Computed values

* IrAl3 (P63/mmc), (10-10) surface, slab: large: DFT-r2SCAN adsorption energy of CO calculated with the r²SCAN functional -0.40 eV
* BaRh2Ge2 (I4/mmm), (001) surface, slab: large: DFT-r2SCAN adsorption energy of CO calculated with the r²SCAN functional -0.731 eV
* ErRhP (#109), (112) surface plane, slab: large: DFT-r2SCAN adsorption energy of CO calculated with the r²SCAN functional -1.967 eV
* MgTi₅N₆ (#12): DFT-r2SCAN adsorption energy of CO calculated with the r²SCAN functional -0.66 eV